Calculated properties

Task: estimate the HSE06 on r2SCAN geometries result for an In atom (bonded to 6 O at 2.13 to 2.47 Å) in amorphous In-Ga-Zn oxide (In:Ga:Zn = 4:1:1) (defect-free, quenched sample 1) (remark: such values missed their lab check, which had only other elements; a learned potential made the glass; the sign means little, as η is near 1).
Answer: quadrupole coupling C_Q of ¹¹⁵In 180 MHz

Task: estimate the RPBE on r2SCAN geometries result for W_Ru in a-Ru₅₀Zr₅₀ (mean value over the sites sampled) (remark: the same calculation in r2SCAN missed its lab check; a learned potential made the glass; some hops differ from the host atom's; sites were chosen for an easy hop of the host's atom).
Answer: activation energy of the vacancy hop relative to Ru's own (barrier difference less binding) 0.65 eV

Q: What does scalar-relativistic LDA give for a free pair of neutral beryllium and technetium atoms (head-on impact, CM-frame energies, lowest electronic state obtained) (remark: not checked against measurements)?
A: The distance of closest approach (at 1000 eV) is 0.3533 Å and the distance of closest approach (at 3000 eV) is 0.2131 Å.

Q: What does r2SCAN with HSE06 band edges give for interstitial Co in wurtzite ZnO (P63mc) (remark: a lower state may be missing; less sure for a partly filled d or f shell; a charge may not be stable; an unsure finite-size correction; the host's gap may be too narrow)?
A: The transition level above valence band (+3/+2) is 0.17 eV and the transition level below conduction band (+3/+2) is 2.38 eV.

Task: estimate the HSE06-D3//r2SCAN+rVV10 result for Zr(NEt2)4 adsorbed on α-cristobalite SiO2(101) with 4.9 single silanols per nm² (coverage 0.61 per nm², reacted: ZrC16H42N4 (with H2 from the surface, on O)) (remark: the same calculation in r2SCAN+rVV10 missed its lab check; other products may be lower).
Answer: reactive adsorption energy from the gas (negative if exothermic) -2.48 eV

Q: What does RPBE ΔSCF on r2SCAN+rVV10 geometries give for a C atom (in C6H16N, which has no bond to the surface; bonded to 2 H, N and C; one of 3 alike) of reacted NEt3 (turned into C6H16N (with H from the slab, with no bond to the surface)) on (111) surface of TiN with a full oxygen overlayer where the next nitrogen layer would lie and hydrogen on every third oxygen atom (adsorbed at an areal density of 1.08/nm²) (remark: not checked against measurements; an idealized termination; other products may be lower; the hole is probably overscreened in this small cell; a charge-transfer final state, so the main line may lie higher)?
A: The core-level C 1s binding-energy shift (relative to C bonded to 2 H, N and C in gaseous NEt3, after adding the adsorbate-free surface's work function) is 0.07 eV.

Task: estimate the optB86b-vdW result for a pair of identically oriented GaS monolayers stacked as AbbA BccB (stacking listed bottom to top, anions in uppercase) (remark: not checked against measurements).
Answer: electrostatic potential step (vacuum above minus below) -16.2 mV, interlayer shear mode of rigid layers 16.5 cm-1, interlayer breathing mode of rigid layers 30.8 cm-1 and mean electrostatic potential at the upper layer's atoms minus the lower's -15.9 mV

Task: estimate the r²SCAN result for an In atom (neighbours O at 2.13, 2.13, 2.14, 2.15, 2.34 and 2.35 Å; nearest metal Zn at 2.97 Å; 4.88 Å from the defect) at an O vacancy (charge +1; the missing O was bonded to 2 Ga and 1 Zn; nearest metals Ga at 1.8 Å, Zn at 2.1 Å, Ga at 2.5 Å, In at 3.4 Å and In at 3.7 Å) in amorphous InGaZnO4 of low density (5.24 g/cm³) (remark: not checked against measurements; a learned potential made the glass; this method's Ga and In couplings were 30 to 70% too small in two measured radicals; the isotropic part lacks core polarization; this form is never the stable one in HSE06).
Answer: isotropic ¹¹⁵In hyperfine coupling 54.8 MHz, principal ¹¹⁵In hyperfine value (smallest in size) 53.4 MHz, principal ¹¹⁵In hyperfine value (middle in size) 53.5 MHz and principal ¹¹⁵In hyperfine value (largest in size) 57.6 MHz